Simulation summary

Within r2SCAN+rVV10, the (111) face of Ni6In2C in Fm-3m (film thickness 4.3 Å) is found to have an E_surf of 1.75 J/m2.

Y substituting for Zr in Zr3Ta2Ge3 in P63/mcm (1 out of 12) was studied in DFT (PBEsol), where its substitutional energy equals 0.13 eV.

Within hybrid DFT (HSE06), Cu substituting for Ag (next to 8 Ag and 4 Au) in AuAg2 in Fddd (1 out of 16) is found to have a substitutional energy of 0.19 eV.

Within DFT (PBEsol), the (100) face of Fe2Pd8Ag in C2/m (film thickness 13.2 Å) (remark: doubtful: the result may have an error that comes from the set-up or the analysis) is found to have a largest atomic spin magnetic moment of 3.405 μB.

Within DFT (PBEsol), a neutral Ti vacancy (site 1 of 2) in BaSr2Ti3O9 in P-3m1 (30 atoms/cell) is found to have a total spin moment per cell of 3.999 μB and a largest atomic spin magnetic moment of 0.476 μB.

Within vdW-DF2, Ta5W4Co in P4/mmm is found to have an average DOS within approximately ±0.4 eV of the Fermi level of 0.748 states/eV per atom.

O substituting for N in Zr3TiN in R-3m (1 out of 7) was studied in hybrid DFT (HSE06), where its substitutional energy equals -2.02 eV.

Within OFR2, Sr3Pd2Al9 in Immm is found to have an average DOS within approximately ±0.4 eV of the Fermi level of 0.396 states/eV per atom.

Hg substituting for Ag (site 1 of 2) in Fr2Ag2HfSe4 in C2 (1 out of 8) was studied in DFT (r2SCAN), where its a-axis length equals 6.463 Å, its lattice constant b equals 14.74 Å, its cell length c equals 6.364 Å, its mean dopant–neighbour distance over the 4 closest atoms equals 2.924 Å and its volumetric strain based on volume per atom equals 2.037 %.

Within hybrid DFT (HSE06), Sc substituting for Y in LaY2Ir7Cu2 in C2/m (1 out of 6) is found to have a substitutional energy of 0.16 eV.

Neutral Sn on the Cu site in a sheet of Cu2SnBr6 (36 atoms/cell) was studied in r2SCAN+D3(BJ) (remark: doubtful), where its total spin moment per cell equals 0.200 μB and its largest atomic spin magnetic moment equals 0.016 μB.

Within DFT (PBEsol), Rb2AlGaSe3S in P1 is found to have a K0 of 15 GPa.

CrPd5Ru3 in Imm2 was studied in DFT (PBEsol), where its volume equals 13.7 Å³ per atom.

Within DFT (r2SCAN), CaMg5Cu2 in Immm is found to have an average DOS within approximately ±0.4 eV of the Fermi level of 0.448 states/eV per atom, a GH of 20.49 GPa, a VRH-averaged elastic modulus E of 53.16 GPa, a polycrystalline Poisson's ratio ν (Hill average) of 0.297, an isotropic aggregate VP of 5.056 km s⁻¹ and an aggregate shear-wave velocity VS of 2.715 km s⁻¹.

Within N12-SX, Mn substituting for Ni (site 1 of 2) in α-nickel(II) molybdate (1 out of 4) is found to have a computed widest gap in the density of states around EF of 1.887 eV, a computed energy of the lowest unoccupied state relative to the highest occupied state of 1.887 eV, a total spin moment per cell of 11 μB and a largest atomic spin magnetic moment of 4.378 μB. In the lab, undoped NiMoO4 (C2/m) shows an optical gap of 2.81 eV (powder, UV-Vis diffuse reflectance).

Within N12, BaMgCu2 in P63/mmc is found to have an average DOS within approximately ±0.4 eV of the Fermi level of 0.521 states/eV per atom.

The (10-10) surface of WCo4Al in P-3m1 (8.0 Å film) was studied in HISS, where its average DOS within approximately ±0.2 eV of the Fermi level equals 0.257 states/eV per atom, its spin polarization near EF equals 18.70 % and its largest atomic spin magnetic moment equals 2.268 μB.

Al substituting for Zn in CoPdZnO4 in Imma (1 out of 4) was studied in DFT (r2SCAN), where its a-axis length equals 5.836 Å, its lattice constant b equals 6.005 Å, its cell length c equals 8.452 Å, its mean dopant–neighbour distance over the 4 closest atoms equals 1.796 Å and its volumetric strain based on volume per atom equals 1.134 %.

Sn substituting for Al in Zr2V3Al in R-3m (1 in 4) was studied in DFT (PBEsol), where its substitutional energy equals -0.25 eV.

The (11-20) face of Sr2NiCu3Si2 in P3m1 (film thickness 6.1 Å) was studied in DFT (r2SCAN), where its work function equals 3.42 eV.

A neutral Al vacancy (site 2 of 2) in In3Ga3Al2P8 in P-4 (32 atoms/cell) was studied in r2SCAN+D3(BJ), where its computed widest gap in the density of states around EF equals 1.593 eV and its computed energy of the lowest unoccupied state relative to the highest occupied state equals 0.000 eV.

Within hybrid DFT (HSE06), the (001) surface of WPt2 in Cmcm (4.5 Å film) is found to have an average DOS within approximately ±0.2 eV of the Fermi level of 0.627 states/eV per atom.

Within DFT (r2SCAN), the (10-11) surface of BaSi2 in P6/mmm (8.7 Å film) is found to have an average DOS within approximately ±0.2 eV of the Fermi level of 0.373 states/eV per atom.

Cl substituting for S (site 3 of 4) in Rb2AgAsS4 in P-1 (1 out of 16) was studied in B3LYP, where its computed widest gap in the density of states around EF equals 1.627 eV, its computed energy of the lowest unoccupied state relative to the highest occupied state equals 1.627 eV, its total spin moment per cell equals 1 μB and its largest atomic spin magnetic moment equals 0.206 μB.